We ran r²SCAN on the (100) face of BaRh₂In₅ intermetallic (Immm, orthorhombic) (terminated by BaRh₂In₅ over BaRh₂In₅) and found that its shift of the outer Rh atoms toward the vacuum, relative to the slab midplane is -0.24 Å and its shift of the outer Ba atoms toward the vacuum, relative to the slab midplane is -0.02 Å.

We ran r²SCAN on the (10-12) surface of CaCuAs (P63/mmc) (ending in CuAs over 2 Ca) and found that its shift of the outer As atoms toward the vacuum, relative to the slab midplane is -0.09 Å and its shift of the outer Cu atoms toward the vacuum, relative to the slab midplane is -0.14 Å.

When the (001) surface of Y4In2O (I4/mmm) (ending in Y over In) is calculated with r²SCAN, the shift of the outer Y atoms toward the vacuum, relative to the slab midplane is -0.07 Å.

We ran r2SCAN+rVV10 on the (110) face of cadmium zinc selenide (CdZnSe₂) (I-42d, tetragonal) (terminated by Se over CdZn) and found that its shift of the outer Se atoms toward the vacuum, relative to the slab midplane is 0.17 Å.

When the (001) ZnSr₂AsN surface (P2₁/m, monoclinic) (terminated by Sr over As) is calculated with r²SCAN, the shift of the outer Sr atoms toward the vacuum, relative to the slab midplane is -0.14 Å.

We ran r2SCAN+U+rVV10 on the (001) surface of KMo2O2Cl7 (C2/c) (ending in Cl over Cl) and found that its shift of the outer Cl atoms toward the vacuum, relative to the slab midplane is -0.02 Å.

When the (01-12) face of barium calcium ruthenium oxide (Ba₃CaRuO₆) (R-3c, rhombohedral) (terminated by a half layer of BaCa over O) is calculated with r²SCAN, the shift of the outer Ba atoms toward the vacuum, relative to the slab midplane is -0.14 Å and the shift of the outer Ca atoms toward the vacuum, relative to the slab midplane is -0.03 Å.

We ran r²SCAN on the (01-12) BaSeF₆ surface (R-3m, rhombohedral) (terminated by F over 2 F) and found that its shift of the outer F atoms toward the vacuum, relative to the slab midplane is -0.07 Å.